GGA-PBE gives ordered AlAs$_{0.5}$P$_{0.5}$ (space group P$\bar{4}$m2, tetragonal) a ΔH$_{mix}$ relative to AlP (F$\bar{4}$3m) and AlAs (F$\bar{4}$3m) of 7.937 meV/atom.